When unstrained Sn2Au (ε, orthorhombic, Pbca) is measured, the density is 10.07 g/cm³. According to DFT (PBEsol), Sn₂Au in I4/mmm, no. 139 (-1.2% equibiaxial strain in (001)) has a lattice constant a of 3.224 Å, a unit cell dimension c of 13.08 Å, a calculated density of 10.61 g/cc, a mean nearest-neighbor separation of 2.980 Å, a shortest bond length from Au to its first coordination sphere of 2.980 Å and a distance from Au to its farthest first-shell neighbor of 3.224 Å.

According to DFT (PBE), B2AsSb in P-4m2 (-2% biaxial strain in the (001) plane) has a lattice constant a of 3.490 Å, a unit cell dimension c of 5.112 Å, a calculated density of 5.823 g/cc, a mean nearest-neighbor separation of 2.133 Å, a shortest bond length from Sb to its first coordination sphere of 2.227 Å and a distance from Sb to its farthest first-shell neighbor of 2.227 Å.

According to PBE+D3(BJ), SnSSe in C2/m, no. 12 (ε_[010] = -2%, uniaxial) has a lattice constant a of 13.52 Å, a b lattice parameter of 3.677 Å, a unit cell dimension c of 6.508 Å, a calculated density of 5.326 g/cc, a mean nearest-neighbor separation of 2.625 Å and a shortest bond length from Se to its first coordination sphere of 2.687 Å.

According to DFT (PBE), Ni₆SrB₄ in P3̄m1, no. 164 has a lattice constant a of 5.685 Å and a unit cell dimension c of 4.800 Å.

According to DFT (PBE), Co15Au4Sb in P4/mmm has a lattice constant a of 3.706 Å and a unit cell dimension c of 18.57 Å.

In the lab, Ti (P63/mmc) shows a = 2.95, c = 4.68 Å (hcp (α), 293 K, X-ray diffraction) and a density of 4.506 g/cm³ (hcp, 298 K). At the DFT (PBEsol) level, hexagonal close-packed Ti shows a lattice constant a of 2.901 Å, a unit cell dimension c of 4.590 Å, a calculated density of 4.752 g/cc, a mean nearest-neighbor separation of 2.841 Å, a shortest bond length from Ti to its first coordination sphere of 2.841 Å and a distance from Ti to its farthest first-shell neighbor of 2.901 Å.

According to DFT (PBE), Cu₃Ni in R3̄m, no. 166 (+1% equibiaxial strain in (0001)) has a lattice constant a of 2.560 Å, a unit cell dimension c of 24.79 Å, a calculated density of 8.830 g/cc, a mean nearest-neighbor separation of 2.528 Å, a shortest bond length from Cu to its first coordination sphere of 2.517 Å and a distance from Cu to its farthest first-shell neighbor of 2.563 Å.

At the DFT (PBEsol) level, CdSiCS in P3m1, no. 156 shows a lattice constant a of 3.333 Å, a unit cell dimension c of 6.408 Å, a calculated density of 4.972 g/cc, a mean nearest-neighbor separation of 2.082 Å, a shortest bond length from C to its first coordination sphere of 1.979 Å and a distance from C to its farthest first-shell neighbor of 2.198 Å.